| compound | space group | system | theory | result |
|---|---|---|---|---|
| KCu3O4 | P4/mmm | (001) slab, slab: large | r2SCAN | fluorine adsorption energy calculated with the r²SCAN functional 0.76 eV |
| LiSr4BiTe3 | P4/nmm | - | r2SCAN+rVV10 | net magnetization 0.00 μB per atom |
| Sm3BiO6 | Ia-3 | - | HSEsol | formation enthalpy -3.00 eV atom⁻¹ |
| Mn2ZnAl | P4/mmm | (102) slab, slab: large | RPBE | DFT (RPBE) adsorption energy for H* -0.47 eV; DFT (RPBE) adsorption energy for N* -0.56 eV; DFT-RPBE ΔΔE_ads(H − N) 0.09 eV |